Simulation summary

Within transition-state theory on ωB97M-V//r²SCAN+rVV10, the reaction [C4H10O3P]* + Ru(dmbd)(CO)3 → [C4H10O3P]Ru(dmbd)(CO)2* + CO (Ru(dmbd)(CO)3 = tricarbonyl(2,3-dimethylbutadiene)ruthenium) at a full inhibitor layer of butylphosphonic acid (bound by BuPO3H2 + OH* → PC4H10O3* + H2O; 3.4 per nm²) on a-SiO2 with an OH site density of 4.1 sites/nm² (A = 1.45 nm², P = 10 Pa) (remark: not checked against measurements; an unconfirmed saddle; one patch of a glass that a learned potential made; the slab has a lower form; with estimated vibrations) is found to have a lg(r_net / s⁻¹) per site, competing pathways excluded, T = 150 °C of -9.0, a lg(r_net / s⁻¹) per site, competing pathways excluded, T = 250 °C of -7.5 and a lg(r_net / s⁻¹) per site, competing pathways excluded, T = 350 °C of -6.4.